Computed values

| Crystal | Space group | System | Functional | Remark | Result |
|---|---|---|---|---|---|
| wurtzite AlN | P63mc | O on N's site next to Sc on Al's site, in its lowest form at each charge | DD-r2SCAN | not checked against measurements | lowest principal value of the elastic dipole (positive if it expands the crystal) (charge +1, Fermi level at the valence band top) 4.8 eV; middle principal value of the elastic dipole (positive if it expands the crystal) (charge +1, Fermi level at the valence band top) 7.4 eV; highest principal value of the elastic dipole (positive if it expands the crystal) (charge +1, Fermi level at the valence band top) 10.1 eV |
| sapphire (Al₂O₃) | - | substitutional Si on the Al site complexed with substitutional Ge on the Al site, ground-state structure at each charge state q | DD-r2SCAN | the pair may not be bound; not checked against measurements | lowest principal value of the elastic dipole (positive if it expands the crystal) (charge +2, Fermi level at the valence band top) -6.9 eV; middle principal value of the elastic dipole (positive if it expands the crystal) (charge +2, Fermi level at the valence band top) -6.8 eV; highest principal value of the elastic dipole (positive if it expands the crystal) (charge +2, Fermi level at the valence band top) 10.1 eV |
| monoclinic HfO2 | P21/c | Sn on Hf's site next to Sn on Hf's site, in its lowest form at each charge | DD-r2SCAN | the supercell may bias an open shell's anisotropy; not checked against measurements | lowest principal value of the elastic dipole (positive if it expands the crystal) (charge +1, Fermi level at the valence band top) -5.2 eV; middle principal value of the elastic dipole (positive if it expands the crystal) (charge +1, Fermi level at the valence band top) 1.9 eV; highest principal value of the elastic dipole (positive if it expands the crystal) (charge +1, Fermi level at the valence band top) 5.3 eV |
| wurtzite GaN | P63mc | In on Ga's site next to interstitial Be, in its lowest form at each charge | DD-r2SCAN | not checked against measurements | lowest principal value of the elastic dipole (positive if it expands the crystal) (charge +2, Fermi level at the valence band top) 17.6 eV; middle principal value of the elastic dipole (positive if it expands the crystal) (charge +2, Fermi level at the valence band top) 17.7 eV; highest principal value of the elastic dipole (positive if it expands the crystal) (charge +2, Fermi level at the valence band top) 19.3 eV |
| cubic GaAs | - | Au interstitial defect, ground-state structure at each charge state q | DD-r2SCAN | - | lowest principal value of the elastic dipole (positive if it expands the crystal) (charge +1, Fermi level at the valence band top) 9.3 eV; middle principal value of the elastic dipole (positive if it expands the crystal) (charge +1, Fermi level at the valence band top) 11.4 eV; highest principal value of the elastic dipole (positive if it expands the crystal) (charge +1, Fermi level at the valence band top) 11.4 eV |
| diamond cubic Si | Fd-3m | Sb on Si's site next to interstitial Cl, in its lowest form at each charge | HSE06 hybrid DFT | - | lowest principal value of the elastic dipole (positive if it expands the crystal) (charge 0) 11.4 eV; middle principal value of the elastic dipole (positive if it expands the crystal) (charge 0) 12.7 eV; highest principal value of the elastic dipole (positive if it expands the crystal) (charge 0) 29.3 eV |
| alpha-quartz SiO₂ | P3₂21 | O self-interstitial complexed with substitutional Zr on the Si site, ground-state structure at each charge state q | DD-r2SCAN | the supercell may bias an open shell's anisotropy; not checked against measurements | lowest principal value of the elastic dipole (positive if it expands the crystal) (charge -1, Fermi level at the valence band top) 1.6 eV; middle principal value of the elastic dipole (positive if it expands the crystal) (charge -1, Fermi level at the valence band top) 8.5 eV; highest principal value of the elastic dipole (positive if it expands the crystal) (charge -1, Fermi level at the valence band top) 12.0 eV |
| 4H-SiC | - | C self-interstitial complexed with substitutional Mg on the Si site, ground-state structure at each charge state q | HSE06 hybrid DFT | not checked against measurements | lowest principal value of the elastic dipole (positive if it expands the crystal) (charge 0) 15.6 eV; middle principal value of the elastic dipole (positive if it expands the crystal) (charge 0) 23.0 eV; highest principal value of the elastic dipole (positive if it expands the crystal) (charge 0) 36.7 eV |
| rutile GeO₂ | P4₂/mnm | substitutional Si on the Ge site complexed with substitutional As on the Ge site, ground-state structure at each charge state q | r2SCAN meta-GGA | not checked against measurements | lowest principal value of the elastic dipole (positive if it expands the crystal) (charge +1, Fermi level at the valence band top) -12.2 eV; middle principal value of the elastic dipole (positive if it expands the crystal) (charge +1, Fermi level at the valence band top) -9.6 eV; highest principal value of the elastic dipole (positive if it expands the crystal) (charge +1, Fermi level at the valence band top) -4.2 eV |